Q: What does hybrid DFT (HSE06) give for PbAg2SiSTe3 (Cm, no. 8)?
A: The mean bond length between the Pb site and its 7 nearest neighbours is 3.524 Å.